Simulation summary

ordered V₃Sb₀.₅P₀.₅ (space group F4₁32, #210), double counting: fixed, bands: r2scan, kelvin: 600 by r2SCAN+DMFT at 600 K with a fixed double counting, paramagnetic => Eg (DMFT, paramagnetic) 0.0 eV, DMFT mass enhancement 1/Z 1.20
scandium aluminum carbide ScAl₃C₃ (space group Pnma, #62) by r2SCAN => formation energy per atom -0.5 eV/atom
copper molybdenum oxide Cu₃MoO₆ (space group P1̄, #2) by r2SCAN => density 5.42 g/cm³, energy relative to competing phases 36 meV per atom
rhodium vanadium sulfide RhVS₃ (space group R3̄, #148) by r2SCAN+rVV10 => formation energy per atom -0.9 eV/atom
RuSbTe4 (space group Pm), no spin by r2SCAN+rVV10 => density 7.32 g/cm³, crystal binding energy relative to isolated atoms 3.47 eV/atom, density of states at the Fermi level 0.285 per eV per atom
intermetallic CoNiPt₂ (space group P4/mmm, #123), double counting: fixed, kelvin: 600 by PBEsol+DMFT at 600 K with a fixed double counting, paramagnetic => Eg (DMFT, paramagnetic) 0.0 eV, DMFT mass enhancement 1/Z 2.40, DMFT electronic specific heat coefficient per formula unit 52.2 mJ/(mol K²), maximum persistent local moment μ_loc (one Cartesian component, paramagnetic DMFT) 1.30 μB, largest equal-time local moment along one axis in DMFT 1.81 μB
intermetallic CoNi₂Be₃ (space group P3̄m1, #164) by r2SCAN => calculated band-gap energy 0.0 eV
chromium sulfide chloride (CrSCl) (space group I4₁/a, #88), (112) facet by r2SCAN+rVV10 => γ_surf 0.7 J m⁻²
intermetallic NiPd₄Au₆ (space group C2/m, #12) by r2SCAN => maximum magnetic moment on an individual atom 1.00 μB, Js 0.00 T, absolute value of the spin polarization at EF 0.00 %, min(E_non-FM) − EFM -8.4 meV per magnetic atom
tin sulfide SnS₃ (space group P2₁/m, #11) by HSE06 => calculated minimum direct band gap 1.30 eV
silver gallium iodide Ag₃GaI₄ (space group Cm, #8), compare: mixture by PBEsol against the same mixture relaxed again => PBEsol energy relative to the mixture of competing phases 101 meV per atom
titanium ruthenium phosphide TiRu₂P₃ (space group Pnma, #62) by r2SCAN+rVV10 => formation energy per atom -0.8 eV/atom